DFT results

When electron self-trapping in Cu$_{4}$CdZnSn$_{2}$S$_{8}$ in P$\bar{4}$2m, No. 111 is calculated with r2SCAN (remark: no self-trapped carrier was found), the self-trapping energy E$_{ST}$ is 0.00 eV.

When H at an interstitial site in zinc-blende gallium arsenide is calculated with HSE06 (remark: shallow levels aren't counted), the highest stable charge state q$_{max}$ is 1 e and the lowest charge at which the defect is stable is -1 e.

When a SrCaSeS(21$\bar{3}$4) slab in R3m, No. 160 (top layer SrCaSeS, then SrCaSeS, from the bulk band edges) is calculated with HSE06, the ionization potential is 5.11 eV.

We ran r2SCAN with HSE06 band edges on a Cu-on-vanadium antisite in Cu$_{3}$VTe$_{3}$S in R3m, No. 160 and found that its N$_{unpaired}$ (q = -2) is 2.